Calculated properties

With HSE06 on r2SCAN geometries, we obtain for a Ga atom (bonded to 4 O at 1.84 to 1.89 Å) in amorphous In-Ga-Zn oxide (In:Ga:Zn = 1:4:1) (defect-free, quenched sample 5) (remark: such values missed their lab check; a learned potential made the glass) a ⁷¹Ga NMR quadrupolar coupling parameter C_Q of -13.2 MHz.